DFT results

DFT (r2SCAN) predicts that Li2GeSe3 [Amm2] has an optical dielectric constant calculated with r2SCAN of 6.12.